Ga3B3P2Sb4 (space group No. 8) / r2SCAN / ⟨d_NN⟩ (B site, 4-fold coordination): 2.217 Å